Calculated properties

r²SCAN+rVV10 with HSE06 band edges predicts that rhombohedral KDyS2 (10-14) deposited on orthorhombic Sb2Se3 (101) (remark: 4f levels left out) has a valence band discontinuity ΔEv (positive if higher in the film) of -0.0320 eV and a conduction band discontinuity ΔEc (positive if higher in the film) of 1.79 eV.
r²SCAN+rVV10 predicts that Pm-3n W(100) on Fm-3m Al(100) has an ideal work of separation (W_sep) of 4.48 J m⁻², a minimum distance across the interface d_min of 2.46 Å and a work function of the film minus that of the substrate of 0.0818 eV.
r²SCAN+rVV10 with HSE06 band edges gives cubic AlAs (110) deposited on monoclinic Y2Si2O7 (110) a valence band discontinuity ΔEv (positive if higher in the film) of 3.54 eV and a conduction band discontinuity ΔEc (positive if higher in the film) of -1.10 eV.
r²SCAN+rVV10 predicts that cubic YMg (111)/hexagonal CaIn2P2 (0001) has a minimum distance across the interface d_min of 2.67 Å and an interfacial dipole of -1.52 eV.
r²SCAN+rVV10 predicts that orthorhombic TiSi (210)/trigonal BaMg2Bi2 (10-11) has a minimum distance across the interface d_min of 2.63 Å and an interfacial dipole of 0.984 eV.
r²SCAN+rVV10 gives zircon-type YVO4 (100)/zircon TbVO4 (100) an ideal work of separation (W_sep) of 1.60 J m⁻², a minimum distance across the interface d_min of 2.29 Å and an interfacial dipole of -0.00201 eV.
r2SCAN gives CsCl-type TiBe a work of adhesion at the interface with Cu(001) calculated with the r2SCAN functional of 3.38 J m⁻².
r²SCAN+rVV10 with HSE06 band edges gives 3C-Ag (100) on tetragonal BiOCl (001) (remark: this method failed a lab check: a barrier's change between two metals on one substrate) a φBn of -0.320 eV and a φBp of 3.68 eV.
r²SCAN+rVV10 predicts that chalcopyrite CuInTe2 (001)/tetragonal K2HgO2 (001) has an ideal work of separation (W_sep) of 0.198 J m⁻², a minimum distance across the interface d_min of 2.91 Å and an interfacial dipole of 1.69 eV.
HSE06 with r²SCAN's spin-orbit shift gives the 2D heterostructure CdBr2/WSeTe a theoretical bandgap of the bottom layer of 1.49 eV and a theoretical bandgap of the top layer of 4.38 eV.
r²SCAN+rVV10 gives orthorhombic YGe (001)/monoclinic LaTaO4 (100) a minimum distance across the interface d_min of 2.25 Å and an interfacial dipole of 0.744 eV.
r2SCAN predicts that monoclinic CaHfSi2O7 (C2) has a magnetic moment per atom of 0.00 μB per atom.
r²SCAN+rVV10 gives fcc Cu (100)/cubic BaTe (100) (remark: this method failed a lab check: work of separation) an ideal work of separation (W_sep) of 1.01 J m⁻².
r²SCAN+rVV10 predicts that NiAs-type RhTe (10-11)/hexagonal BN (0001) has a minimum distance across the interface d_min of 3.49 Å.
a dielectric-dependent hybrid with spin–orbit coupling predicts that β-Al0.75In0.25GaO3/β-AlIn0.5Ga0.5O3 on β-Al0.75In0.25GaO3(010) (remark: this method failed a lab check: barrier for holes) has a valence band discontinuity ΔEv (positive if higher in the first layer) of 0.0856 eV.
r²SCAN+rVV10 with HSE06 band edges gives rhombohedral Th3N4 (0001) deposited on hexagonal ZnS (0001)A [4H polytype] a valence band discontinuity ΔEv (positive if higher in the film) of 0.404 eV and a conduction band discontinuity ΔEc (positive if higher in the film) of -0.803 eV.